First-principles data

Task: estimate the DFT (PBEsol) result for TiZrSSe3 [P3m1] (on the lattice of TiPtSSe3).
Answer: DOS near EF (about ±0.2 eV) 0.225 states/eV per atom

Task: estimate the HSE03 result for Ag8 Al1 [I4/mmm].
Answer: DOS near EF (about ±0.2 eV) 0.245 states/eV per atom